Within LDA, a (11-20)-oriented surface of ordered Mg0.75Zn0.25O (No. 166) (4.5 Å thick film) is found to have an ionization energy of 4.5 eV.

ordered Bi4Te2.5Se0.5 (No. 10) was studied in GFN1-xTB (tight binding), where its V/N equals 31 A^3/atom.